crystal & space group & method & result \\
\hline
Cl6 K2 Sb1 Tl1 & R3 & r2SCAN+rVV10 shifted to the HSE06 gap & threshold energy for direct absorption of 1 per micrometer 3.40 eV; calculated optical absorption onset relative to E_g 0.00 eV; threshold energy for direct absorption of 10 per micrometer 3.73 eV; direct absorption coefficient at 589 nm 0.00 per μm; ideal solar cell efficiency for a 0.5 μm thick absorber with direct absorption only 1.7 % \\
FeVTe2 & Pmna & r2SCAN+rVV10 & V_zz(Fe) 6.12 ×10²¹ V/m²; asymmetry parameter of the electric field gradient at Fe 0.66; V_zz(V) 3.36 ×10²¹ V/m²; asymmetry parameter of the electric field gradient at V 0.97; abs(C_Q) for V 4.22 MHz; highest nuclear quadrupole resonance frequency of vanadium 0.813 MHz \\